DFT results

Si-I, substitutional C atom, electrically neutral by r2SCAN => distance between C and its 4 nearest Si neighbours 2.02 Å, C–Si bond-stretching stiffness for each of the 4 Si atoms closest to C 5.2 eV/Å²
pristine RuAl(110), surface Al atom (bonded to 6 Ru and 2 Al, and to F of the adsorbate; level with the adsorbate-free surface's top heavy atom; one of 2 alike) beside reacted CF3 (split into CF (on Ru) and 2 × F (on Al and Ru)), surface concentration Γ = 1.00 nm⁻² by RPBE ΔSCF on r2SCAN+rVV10 geometries (remark: its lab check passed, but had no case like this; its calibration, in a metal, may not carry over; other products may be lower) => Al 2p3/2 core-level binding energy (CLBE, Fermi-level reference, aligned to one measured peak) 72.53 eV
ligand dissociation Ni(CH₃N(CH₂)CH₂CH₂N(CH₃)CH₃)* → Ni* + CH₃N(CH₂)CH₂CH₂N(CH₃)CH₃* on the mixed Al/Ni-terminated (110) face of NiAl by harmonic transition-state theory on rev-vdW-DF2 (remark: this method missed its lab check on barriers; the saddle has no imaginary mode on a rigid slab; DFT didn't follow the whole path) => decadic logarithm of the forward rate coefficient in s⁻¹ at 200 °C 4.0, decadic logarithm of the forward rate coefficient in s⁻¹ at 300 °C 5.5, decadic logarithm of the forward rate coefficient in s⁻¹ at 400 °C 6.6, log10 kb (s⁻¹ per site, unit coverages) at 300 °C 10.2
Ge (Fd-3m), P on Ge's site at the coherent twin boundary on (111), charge 0, with its carrier, as in a heavily doped crystal by r2SCAN (VASP) => net atomic charge of P from Bader analysis, site nearest the fault plane -0.6 e, minimum P–Ge separation for the site nearest the fault plane 2.430 Å, off-center displacement of P at the site closest to the fault plane 0.01 Å, QTAIM charge of P at a site remote from the fault -0.6 e, shortest nearest-neighbour distance d(P–Ge) at a site remote from the fault 2.432 Å, P off-site displacement (far from the fault plane) 0.00 Å
non-crystalline Al₂O₃ with 7.2 surface OH groups per square nanometer, reaction O-H* + AlMe2(OiPr) → O-AlMe(OiPr)* + CH4 (AlMe2(OiPr) = isopropoxodimethylaluminium) at a full inhibitor layer of (dimethylamino)trimethylsilane (bound by SiMe3(NMe2) + H* → SiC3H9* + C2H7N; 2.7 per nm²), surface cell area 1.11 nm² by optB88-vdW//r2SCAN+rVV10 (remark: not checked against measurements; one patch of a glass that a learned potential made; the slab has a lower form) => ETS − E(separated reactants) -0.16 eV, activation energy Ea referenced to the adsorbed state 1.21 eV, shift of the transition-state energy by the inhibitor, inhibited less uninhibited surface, each at its best site 1.66 eV, reaction energy from the separated reactants to the adsorbed products -2.35 eV, reaction energy from the separated reactants to the separated products -2.16 eV
gas-phase reaction Ru(MeCp)(dmpd) → Ru(MeCp) + dmpd, dmpd: 2,4-dimethylpentadienyl by ωB97M(2)//PBE0-D3(BJ) (remark: not checked against measurements; far from the other functionals) => BDE_298 557.9 kJ/mol
aqueous C4H5O4⁻, singlet, protonated at carboxyl O; ligand, in any protonation state: succinate by ωB97M-V/SMD//B3LYP-D4 with no outer waters => E_HOMO -9.522 eV, LUMO energy (may be a diffuse state) 1.020 eV, Gibbs energy of solvation in a continuum solvent -314.8 kJ/mol, dipole moment relative to the centre of mass 12.21 D
gas-phase reaction AlH2(OEt) → AlH + EtOH by transition-state theory on r2SCAN-D4//PBE0-D3(BJ) (remark: not checked against measurements) => log10(k∞/s⁻¹) at 200 °C -17.8, log10(k∞/s⁻¹) at 300 °C -12.3, log10(k∞/s⁻¹) at 400 °C -8.5
aqueous conversion of [Cu(C5H7O2)(H2O)] (distorted T-shaped, singlet, ligand bound by 2 carbonyl O) to [Cu(C5H7O2)(H2O)2] (tetrahedral, singlet, ligand bound by 2 carbonyl O), balanced by liquid water; ligand, in any protonation state: acetylacetonate by r2SCAN-D4/SMD//B3LYP-D4 with no outer waters (remark: not checked against measurements) => Gibbs energy change under standard-state conditions at 25 °C 11.0 kJ/mol
single Cu adatom on the Co(0001) surface whose outermost layer is one-quarter Al by r2SCAN+rVV10 (remark: not checked against measurements; the added element's arrangement is assumed) => lowest-barrier direction's hop activation energy 0.416 eV
the gas-phase ligand exchange Cu(P(CH3)3)(acac) + AlH3 → CuH(P(CH3)3) + AlH2(acac), acac: acetylacetonate by ωB97M-V//ωB97X-D3(BJ) (remark: not checked against measurements) => ΔHr(T = 298 K) -138.4 kJ/mol, reaction free energy ΔG at 100 °C and 1 bar -135.8 kJ/mol, reaction free energy ΔG at 200 °C and 1 bar -136.0 kJ/mol, reaction free energy ΔG at 300 °C and 1 bar -136.4 kJ/mol, reaction free energy ΔG at 400 °C and 1 bar -136.9 kJ/mol
gaseous W(NtBu)2, name: bis(tert-butylimido)tungsten by ωB97X-D3(BJ) => center-to-ligand W-N separation 1.728 Å, N–W–N valence angle 113 degrees
H + Ti system (two neutral atoms in free space), vs. Ecm, classical scattering on the repulsive part of V(r), lowest state found by scalar-relativistic PBE0 (remark: not checked against measurements) => momentum-transfer cross section at 100 eV 0.796 Å², momentum-transfer cross section at 300 eV 0.354 Å², momentum-transfer cross section at 1000 eV 0.110 Å², momentum-transfer cross section at 3000 eV 0.0295 Å²
amorphous In-Zn oxide (In:Zn = 1:1), O atom (neighbours Zn at 2.04 Å (which has 4 O), In at 2.15 Å (6 O), In at 2.18 Å (6 O), In at 2.41 Å (6 O)), defect-free, quenched sample 4, 1 eV broadening, energy scale calibrated to ZnO's measured peak by r2SCAN with half a core hole (remark: not checked against measurements; a learned potential made the glass) => O K-edge σ_abs at peak 1 of 3 1.19 Mb, O K-edge absorption cross section at the 2nd of 3 peaks 1.04 Mb, O K-edge XANES peak cross-section (peak 3 of 3) 0.86 Mb
the gas-phase reaction MoCp(CO)2(NO) → MoCp(CO)2 + NO by a collision-limit estimate on CCSD(T)//PBE0-D3(BJ) (remark: not checked against measurements; a ground state's spin is unsure) => common logarithm of an upper bound on the high-pressure-limit rate constant in s⁻¹ at 200 °C -19.6, common logarithm of an upper bound on the high-pressure-limit rate constant in s⁻¹ at 300 °C -12.9, common logarithm of an upper bound on the high-pressure-limit rate constant in s⁻¹ at 400 °C -8.1
bare Ru(0001), surface Ru atom (bonded to 9 Ru, and to N of the adsorbate; 0.1 Å above the adsorbate-free surface's top heavy atom; one of 2 alike) beside intact adsorbed Zr(NMe2)4, coverage 0.99 per nm² by r2SCAN on r2SCAN+rVV10 geometries => ground-state q_Bader(Ru) -0.01 e, net Bader charge of the core-ionized ruthenium atom, core-hole charge included -0.27 e
hydroxylated monoclinic ZrO2(-111), with 4.5 bridging OH per nm², reaction O-H* + MoOCl4 → O-MoOCl3* + HCl, 1.33 nm² cell, gas at 10 Pa by transition-state theory on HSE06-D3(BJ)//r2SCAN+rVV10 (remark: r2SCAN+rVV10 missed its lab check on sticking probabilities; a lower path may exist) => lg of the reactive collision probability at the surface at 250 °C 0.0
β-Si3N4(0001) with 6.0 NH2 and 6.0 NH per nm², band of the antisymmetric C-H stretch of CH3 bonded to N (2 modes per cell) at the reacting site after the step N-H* + SiMe3(NMe2) → N-SiMe2(NMe2)* + CH4, 1.5 nm² cell by PBEsol (remark: not checked against measurements; the product may have lower forms; rough, from few k-points) => IIR per cell (in-plane, x + y) 31 km/mol
InGaZnO₄ quenched into the amorphous state at 3 K ps⁻¹, Zn atom (bonded to 4 O; 3.59 Å from the defect) at interstitial H (charge -1; as H on metal; nearest metals Zn at 1.6 Å, Ga at 2.0 Å, Zn at 2.2 Å, Zn at 2.8 Å and Ga at 2.9 Å) by r2SCAN (remark: not checked against measurements; a learned potential made the glass; usually not the lowest form at this charge; without the cell's charged background, about 0.2 eV higher per unit of positive charge; with the core hole its sign may differ) => initial-state Zn 1s core-level binding energy shift relative to the Zn average in the defect-free film -0.18 eV, ΔEB(Zn 1s, initial state) with respect to the same site in the defect-free cell -0.09 eV
gaseous RuO3 by PBE0-D3(BJ) => Ru-L bond length (L bound through O) 1.664 Å, intrinsic atomic orbital (IAO) charge of the central Ru atom 1.52 e, q_Bader(Ru), central atom 1.92 e
tetragonal (P42/nmc) Hf0.5Zr0.5O2 with Ga on 9.38% of the cation sites and V on 9.38% of the cation sites, stress-free, one quasi-random Hf13Zr13Ga3V3O64 cell by r2SCAN+rVV10 (remark: the tetragonal cell is distorted, and is tetragonal only on average) => average effective coordination number of Ga 4.1, mean Ga bond length 1.883 Å, average effective coordination number of Hf 6.3, mean Hf bond length 2.116 Å, average effective coordination number of Zr 6.2, mean Zr bond length 2.126 Å
a-In-Zn-O (cation ratio In:Zn = 2:1), In atom (neighbours O at 2.13, 2.16, 2.18, 2.27, 2.28 and 2.31 Å; nearest metal Zn at 3.08 Å; 5.89 Å from the defect) at an O vacancy (charge +1; the missing O was bonded to 2 In and 1 Zn; nearest metals Zn at 2.0 Å, In at 2.0 Å, In at 2.0 Å, In at 3.6 Å and Zn at 3.6 Å) by r2SCAN (remark: a learned potential made the glass; the structure isn't a minimum in HSE06; it may ionize in a larger cell; this form is never the stable one in HSE06) => l = 0 component of the spin population in the atom's PAW augmentation sphere 0.002 electrons, np↑ − np↓ within the atomic PAW sphere 0.001 electrons, d-projected spin population within the atomic PAW sphere 0.001 electrons
aqueous oxidation of the Si-B bond of Si(OH)3-BH3⁻ (a cluster model of boron-doped silicon) by peracetic acid, oxidation by a one-step mechanism, 1 mol dm⁻³ etchant, 3 explicit water molecules added by ωB97M-V/SMD//B3LYP-D4 (remark: this method missed its lab check) => electronic energy of the pre-reaction complex with respect to the separated reactants -43.8 kJ/mol, electronic energy of the transition state relative to the separated reactants (Si-O forms, B-O forms, Si-B breaks and O-O breaks) 47.0 kJ/mol, electronic energy of the post-reactive complex measured from the reactants at infinite separation -565.7 kJ/mol
non-crystalline SiO₂ with 4.1 surface OH groups per square nanometer, reaction O-H* + MoCl5 → O-MoCl4* + HCl at a full inhibitor layer of (tert-butyl)(dimethylamino)dimethylsilane (bound by SiMe2(tBu)(NMe2) + H* → SiC6H15* + C2H7N; 2.1 per nm²), less one molecule per cell,, 1.45 nm² surface unit cell, gas-phase pressure of 10 Pa by transition-state theory on optB88-vdW//r2SCAN+rVV10 (remark: not checked against measurements; one patch of a glass that a learned potential made; the slab has a lower form; with estimated vibrations) => Arrhenius activation energy at 400 °C, relative to the adsorbed state 0.88 eV, log10 k_fwd (k_fwd in s⁻¹, adsorbed reactant) at 400 °C 6.6, log10 kr (reverse reaction, kr in s⁻¹) at 400 °C 7.1, Arrhenius desorption energy E_des of the gaseous product, T = 400 °C 0.47 eV, decadic logarithm of the rate constant for release of the gaseous product from the surface in s⁻¹ at 400 °C 10.8, lg of the reactive collision probability at the surface at 400 °C -4.3